According to r2SCAN meta-GGA, an O atom (bonded to 1 In and 2 Zn; 3.37 Å from the defect) at an O vacancy holding two H (charge 0; as two H on metals; the missing O was bonded to 1 In and 2 Zn; nearest metals Zn at 1.9 Å, In at 2.1 Å, Zn at 2.1 Å, Zn at 2.8 Å and Zn at 3.0 Å) in amorphous multicomponent oxide with In, Ga and Zn cations in a mole ratio of 5:1:6 (remark: not checked against measurements; a learned potential made the glass; includes a lasting rearrangement of the glass; with the core hole its sign may differ) has an initial-state ΔBE(O 1s) vs. the O mean in the defect-free film of -0.34 eV and a defect-induced initial-state shift in the O 1s binding energy of the same atom of -0.01 eV.

At the LAK ΔSCF on r2SCAN geometries level, a Ga atom (neighbours O at 1.80, 1.82, 1.85 and 1.98 Å; nearest metal Ga at 2.72 Å; 2.71 Å from the defect) at an O vacancy (charge +2; the missing O was bonded to 2 Ga and 1 Zn; nearest metals Ga at 2.7 Å, Ga at 3.2 Å, Ga at 3.3 Å, Zn at 3.4 Å and Ga at 3.5 Å) in gallium zinc oxide (amorphous, 1 Ga per 1 Zn) (remark: not checked against measurements; a learned potential made the glass; includes a lasting rearrangement of the glass; without the cell's charged background, about 0.2 eV higher per unit of positive charge) shows an EB(Ga 2p) − ⟨EB(Ga 2p, defect-free film)⟩ of 0.58 eV.